DFT results

r2SCAN-L gives Hf4Ti2PdSb in #6 a near-Fermi-level density of states (DOS, window half-width ≈ 0.4 eV) of 1.039 states/eV per atom and a Ti6PdSb–Hf6PdSb mixing energy (Pm-3 endmembers as reference) of 16.65 meV/atom.

MACE-MPA-0 (machine-learned potential) predicts that La3LuAl4O12 in #229 has a heat of formation of -3.41 eV per atom.

MACE-MPA-0 (machine-learned potential) predicts that ScAl5N6 in P31m has an elastic modulus C44 of 91.33 GPa, a Poisson's ratio (Hill) of 0.266, a vL (polycrystal) of 9.338 km s⁻¹, a polycrystalline shear wave velocity of 5.276 km s⁻¹ and a Debye temperature ΘD from the average sound velocity of 781.0 K.

EV93 predicts that FeCuSb2O6 in R3 (remark: doubtful: so small a gap may close between the k-points) has a theoretical band gap of 0.10 eV.

r²SCAN predicts that magnesium incorporated on the molybdenum sublattice (Mg_Mo) (site 1 of 2) in β′-molybdic oxide (1 in 8) (remark: doubtful) has an energy of substitution of 6.96 eV.

PBEsol+D3 gives a two-dimensional (2D) nanosheet of GaS2 in #2 (3 layers) an E_vac − E_CBM of 4.00 eV.

GGA-PBEsol gives K4InBr5 in I4/m (remark: without LO-TO splitting) a highest phonon wavenumber at q = 0 (without LO–TO splitting) of 121 cm^-1.

r²SCAN predicts that Nb4Co3Rh in #42 (remark: doubtful: the cell and its end members may not have kept one structure) has a NbRh–NbCo mixing energy (Pmma endmembers as reference) of 30.30 meV/atom.

r²SCAN predicts that a neutral Sc-on-Mg antisite (site 1 of 3) in CaMg5Sc4 in P4/mmm (40-atom cell, from the pure elements) has an E_f of 0.51 eV.

PET-OMat-S (machine-learned potential) predicts that MgPbS2 in #166 has a lowest zone-center optical phonon frequency (negative if imaginary) of 76.74 cm^-1.

GGA-PBEsol predicts that a (010) film of PtCoGe (about 9 Å thick (on the ordered crystal's own axes), with Ni for the outermost Co) has a work function of 4.98 eV.

GGA-PBEsol predicts that Pt6Al7InSi in P1 has a bulk modulus K of 164 GPa.

HSE gives cadmium incorporated on the silver sublattice (Cd_Ag) in hexagonal silver nickel oxide in #194 (1 in 8) a near-Fermi-level density of states (DOS, window half-width ≈ 0.4 eV) of 0.183 states/eV per atom, a spin polarisation near the Fermi level of 99.72 %, a M_tot per cell of 9 μB and a highest spin magnetic moment among all atomic sites of 1.376 μB.

r2SCAN-L gives a neutral carbon vacancy (V_C) in Sc4CNO2 in #139 (40-atom cell, from the pure elements) (remark: doubtful: it includes the strain energy of another functional's geometry) an E_f of 1.98 eV.

HSE gives silver incorporated on the palladium sublattice (Ag_Pd) in BaPd2Al3 in #191 (1 in 12) a near-Fermi-level density of states (DOS, window half-width ≈ 0.4 eV) of 0.514 states/eV per atom.

HSE predicts that bromine incorporated on the fluorine sublattice (Br_F) (next to 4 Rb) in Rb3PdF5 in #127 (1 in 20) has a theoretical width of the largest electronic gap close to EF of 4.321 eV and a theoretical E_gap (HOMO-LUMO) of 4.321 eV.